Simulation summary

fluorinated wurtzite ZnO(10-10) with 11.9 F per nm², Cl atom (bonded to Hf, and to Zn of the surface) of intact adsorbed HfCl4, surface coverage 0.75 nm⁻² by r2SCAN on r2SCAN+rVV10 geometries (remark: the surface is metastable, as it has a lower form; at best metastable, as a reacted form is lower; a bond of the surface opens) → net Bader charge of the chlorine atom in the ground state -0.60 e, Cl Bader charge (core-hole state, incl. hole charge) 0.06 e, core-hole-induced increase in the adsorbate's Bader electron count (overestimates CT) 0.21
one chlorine atom introduced into the amorphous Ta50C25N25 structure, strongest binding site in one cell, Ta neighbor distances 2.49/2.53/3.08 Å by r²SCAN (remark: a most stable site has a host atom moved to another place, and a lower one may have been missed; a learned potential made the glass) → atoms-in-molecules (AIM) net charge on the Cl atom -0.73 e, approximate V̄_Cl per atom 7.0 Å3, maximum atomic displacement in the host (occurring for N) 4.79 Å
pristine TiN (100) facet, Cl atom (bonded to Ti of the surface) of reacted SiMe2Cl2 (split into C2H6ClSi (on Ti) and Cl (on Ti)), surface coverage 0.86 nm⁻² by r2SCAN on r2SCAN+rVV10 geometries (remark: other products may be lower) → net Bader charge of the chlorine atom in the ground state -0.70 e, Cl Bader charge (core-hole state, incl. hole charge) -0.02 e, core-hole-induced increase in the adsorbate's Bader electron count (overestimates CT) 0.42
Si0.5Ge0.5(100)-(2×1), with one Cl on each dimer atom, Cl atom (bonded to Si of the surface; Cl-surface Si 2.11 Å) of reacted Cl2 (split into 2 × Cl (on Si)), coverage 0.82 per nm² by r2SCAN on r2SCAN+rVV10 geometries (remark: one random arrangement of the alloy; other products may be lower) → net Bader charge of the chlorine atom in the ground state -0.75 e, Cl Bader charge (core-hole state, incl. hole charge) -0.10 e, core-hole-induced increase in the adsorbate's Bader electron count (overestimates CT) 0.33